At the HSE06 level, Ca2YNbO6 (P2_1/c) shows a computed band gap of 5.0 eV.
According to Boltzmann equation in r2SCAN, Ca6HfO8 (Fm-3m) has a share of the lattice thermal conductivity that is tunnelling between modes at 300 K by the Boltzmann equation in r2SCAN of 4.75 %, a ratio of the best direction's lattice thermal conductivity to the worst's at 300 K by the Boltzmann equation in r2SCAN of 1.00, a lattice thermal conductivity in r2SCAN at 300 K in the worst direction of 7.50 W/(m K), a mean width of the phonons, as a share of their frequency, at 300 K by the Boltzmann equation in r2SCAN of 1.77 % and a mean lattice thermal conductivity at 300 K by the Boltzmann equation in r2SCAN of 7.53 W/(m K).
At the r2SCAN+rVV10 level, the (10-3) surface of AsTeSe3 (P2_1/m) (remark: perhaps lowered by a distortion) shows a surface energy of 0.2 J/m².
At the r2SCAN level, Ti3NbO8 (P2/m) shows a bulk modulus of 222 GPa.
According to r2SCAN, Y2AuSi3 (Fmmm) has an energy of formation of -0.8 eV per atom.
According to HSE06, BiAlSeCl4 (I-4) has a computed band gap of 3.4 eV.
According to r2SCANh, Bi2Sc4O9 (P1) has an energy of formation of -2.9 eV per atom.
At the PBEsol level, Sm3TiSb5 (P6_3/mcm) shows a bulk modulus of 75 GPa.
According to r2SCAN, the (010) surface of Hf2NbAl (Cmcm) has a surface energy of 2.1 J/m².
According to an optimally tuned hybrid (PBE-based), Ag2MgGeS4 (I-4) has a tuned share of exact exchange at short range of 29.4 % and a spread of the Wannier function that it's tuned on of 2.07 Å².
According to AMSET without the carriers' screening of phonons (r2SCAN's bands fitted to HSE06's, with spin-orbit coupling), AgZnInS3 (Cm) has a share of polar phonons in the pure crystal's scattering of electrons at 600 K of 95 %, a ratio of the best axis's peak power factor with electrons at 600 K by AMSET to the worst axis's at that doping of 1.1, a peak power factor with electrons at 600 K by AMSET along the best axis of 4.3 μW/(cm K²), a conductivity with 10¹⁹ electrons per cm³ at 600 K by AMSET of 117 S/cm and a mobility with 10¹⁹ electrons per cm³ at 600 K by AMSET of 73 cm²/(V s).
According to AMSET without the carriers' screening of phonons (r2SCAN's bands fitted to HSE06's, with spin-orbit coupling), In2Te2S (R3m) (temperature: 600, bands: hse06, carriers: holes, doping: 19) has a mobility of holes at 600 K by AMSET of 19 cm²/(V s), a mobility of holes at 600 K by AMSET along the second-best axis of 28 cm²/(V s), a share of polar phonons in the pure crystal's scattering of holes at 600 K of 76 %, a rate at which polar phonons scatter holes in the pure crystal at 600 K of 141.6 per ps, a mobility with 10¹⁹ holes per cm³ at 600 K by AMSET of 17 cm²/(V s) and a conductivity with 10¹⁹ holes per cm³ at 600 K by AMSET of 27 S/cm.
At the r2SCAN level, the (100) surface of ordered Cd0.25Zn0.75Se (P-43m) shows a surface energy of 0.5 J/m².
According to r2SCAN, CuInTeS (Cc) (temperature: 300) has a lattice thermal conductivity along c at 300 K by the Boltzmann equation in r2SCAN of 6.47 W/(m K).
At the r2SCAN level, La2GeP (Cmcm) shows a bulk modulus of 70 GPa.
According to DD-r2SCANH with spin-orbit coupling, NbVO5 (Cc) has a computed band gap of 4.3 eV.
At the r2SCAN level, ScInSn (Cmcm) shows a volume of 23 Å³ per atom.
At the HSE06, of the electrons alone, at long wavelengths level, Al2GeTe (I-42d) shows a birefringence of 0.021 and a refractive index of 3.143.
According to r2SCAN+U, NiVO3 (P-1) (remark: without scattering by spins) has a lattice thermal conductivity along a at 300 K by the Boltzmann equation in r2SCAN+U of 13.06 W/(m K), a lattice thermal conductivity along b at 300 K by the Boltzmann equation in r2SCAN+U of 11.68 W/(m K), a lattice thermal conductivity along c at 300 K by the Boltzmann equation in r2SCAN+U of 11.81 W/(m K), a lattice thermal conductivity in its best direction at 300 K by the Boltzmann equation in r2SCAN+U of 13.44 W/(m K) and a mean lattice thermal conductivity with one isotope of each element at 300 K by the Boltzmann equation in r2SCAN+U of 12.48 W/(m K).
At the r2SCAN level, MgNi4Zn8 (I4/mmm) shows a density of 7.47 g/cm³, an energy above competing phases of 16 meV/atom, a cohesive energy of 2.68 eV/atom and a states at Fermi level of 0.38 per eV per atom.
According to r2SCAN, Sc5Ru3 (P6_3/mcm) has an energy of formation of -0.5 eV per atom.
According to r2SCAN, MgNi3B (Pm-3m) has a density of 6.26 g/cm³, an energy above competing phases of 74 meV/atom, a cohesive energy of 4.60 eV/atom and a states at Fermi level of 0.63 per eV per atom.
At the r2SCAN level, Th2Co6B (Fm-3m) shows a shear modulus of 62 GPa and a Young's modulus of 164 GPa.
At the r2SCAN+U level, barium lutetium tantalate (Fm-3m) shows a shear modulus of 96.7 GPa and a Young's modulus of 241 GPa.
At the r2SCAN+rVV10 level, ordered CdTe0.25Se0.75 (R3m) shows a lattice thermal conductivity in its best direction at 300 K by the Boltzmann equation in r2SCAN of 3.69 W/(m K).
According to r2SCAN+rVV10, La5Te5S2 (C2/m) has a shear modulus of 24 GPa and a Young's modulus of 62 GPa.
According to r2SCAN, the (001) surface of Hf2Zr2O (P4/mmm) has a surface energy of 1.7 J/m².
According to Boltzmann equation in r2SCAN+rVV10, SrSbBr (C2/m) (temperature: 300) (remark: without scattering by electrons; metallic, and in good metals electrons carry most of the heat; the lattice part leaves out scattering by electrons, so may be too high) has a mean lattice thermal conductivity at 300 K by the Boltzmann equation in r2SCAN of 2.37 W/(m K), a lattice thermal conductivity in r2SCAN with dispersion forces at 300 K in the worst direction of 1.41 W/(m K) and a ratio of the lattice thermal conductivity in r2SCAN with dispersion forces at 300 K in the best direction to that in the worst of 2.25.
According to PBEsol, RbCu4Se3 (P4/mmm) has a shear modulus of 17 GPa and a Young's modulus of 46 GPa.
At the r2SCAN level, the (102) surface of MnFeSi2 (P2_1) shows a surface energy of 1.9 J/m².
At the the bands' velocities (r2SCAN, with PBEsol's spin-orbit correction) level, Sc6Bi5Te (C2/m) shows a plasma energy in r2SCAN, with any correction for spin-orbit coupling of 2.89 eV.
At the r2SCAN+U+rVV10 level, Hg3TiS2F6 (P-3m1) shows a volume of 18 Å³ per atom.